Calculations on cubic LiNi7 (Fm-3m, No. 225) with PET-OMat-S (machine-learned potential) yield a longitudinal speed of sound in a polycrystal of 5.917 km/s, a transverse speed of sound in a polycrystal of 3.233 km/s and an elastic Debye temperature of 487.2 K.